DFT results

Formula; Case; Method; Result
monoclinic (P21/c) HfO2 with Ni on 3.12% of the cation sites and compensating vacancies on 1.56% of the O sites; stress-free, one quasi-random Hf31NiO63 cell; r²SCAN+rVV10; "effective coordination number of Ni 5.2; mean bond length of Ni 2.082 Å; effective coordination number of Hf 6.7; mean bond length of Hf 2.122 Å; effective coordination number of O 3.4; mean bond length of O 2.122 Å"
polar orthorhombic Hf0.5Zr0.5O2 (space group 29) with cation-site Ni at 6.25% and compensating O vacancies on 3.12% of the O sublattice; zero pressure, one Hf15Zr15Ni2O62 SQS; r²SCAN+rVV10; "effective coordination number of Ni 4.9; mean bond length of Ni 2.045 Å; effective coordination number of Hf 6.6; mean bond length of Hf 2.123 Å; effective coordination number of Zr 6.6; mean bond length of Zr 2.140 Å"